DFT (r2SCAN) predicts that P substituting for Si at the Σ5 (310)[001] symmetric tilt grain boundary in fluorite CoSi2 (segregant areal density 1.12 nm^-2) (remark: a lower structure may exist) has a shortest P-Co distance of 2.16 Å, a shortest P-Si distance of 2.34 Å, a Bader charge of the P solute of -1.26 e and an expansion normal to the boundary, relative to the clean one of -0.02 Å.
scalar-relativistic r2SCAN predicts that the Co–Lu pair (neutral atoms, isolated) (in the lowest electronic state located) has a highest occupied orbital energy (0.3 Å apart) of -5.94 eV, a highest occupied orbital energy (0.35 Å apart) of -5.59 eV, a highest occupied orbital energy (0.4 Å apart) of -4.92 eV, a highest occupied orbital energy (0.45 Å apart) of -5.02 eV, a highest occupied orbital energy (0.5 Å apart) of -4.36 eV and a highest occupied orbital energy (0.6 Å apart) of -3.62 eV.
r2SCAN+rVV10 predicts that an isolated slab with 6 metal-atom layers built from bulk ferroelectric Pca21 HfO2 in the (001) orientation (c-axis polarization, per 26 Å² cell: 1 extra NH2⁻ on the positive side, 1 extra H⁺ on the negative side) (remark: not checked against measurements) has a mean bond length of O bound to 2 cations (at the polarization's negative face) of 2.00 Å, a mean Bader charge of O bound to 2 cations (at the polarization's negative face) of -1.25 e, a mean bond length of O bound to 3 cations (at the polarization's negative face) of 2.16 Å, a mean Bader charge of O bound to 3 cations (at the polarization's negative face) of -1.35 e, a mean bond length of OH bound to 2 cations (at the polarization's negative face) of 2.16 Å and a mean Bader charge of OH bound to 2 cations (at the polarization's negative face) of -0.68 e.
rev-vdW-DF2 gives HMe-amd adsorbed on Al/Co-terminated CoAl(110) (HMe-amd: N,N'-dimethylacetamidine) (remark: this method missed its lab check) an adsorption energy (negative if bound) of -1.85 eV and a formation energy (against CH4(g), NH3(g) and H2(g)) of 2.69 eV.